Computed values

DFT (LDA) gives InGa6P2N2Sb3 (Cm) (remark: doubtful: it includes the strain energy of another functional's geometry) an E_mix (ref. InGa6P4Sb3 and InGa6N4Sb3, both Cm) of 54.40 meV/atom.